DFT results

When orthorhombic gallium arsenate (GaAsO<sub>4</sub>) in No. 33 is calculated with DFT (r2SCAN), the shear modulus is 12 GPa and the Young's modulus is 22 GPa.
We ran r²SCAN+rVV10 on orthorhombic bismuth dioxide (BiO<sub>2</sub>) in No. 33 and found that its density is 9.19 g/cm³, its energy above competing phases is 7 meV/atom and its cohesive energy is 3.92 eV/atom.
When tetragonal InGa<sub>5</sub>Al<sub>2</sub>N<sub>8</sub> in No. 119 is calculated with the study of doping limits (r²SCAN+rVV10, against HSE06's band edges), the p-type doping limit above the valence-band top is 0.11 eV and the n-type doping limit below the conduction-band bottom is -1.03 eV.
When monoclinic Ni<sub>5</sub>Pd<sub>4</sub> in No. 12 is calculated with DFT (r2SCAN), the shear modulus is 65 GPa and the Young's modulus is 173 GPa.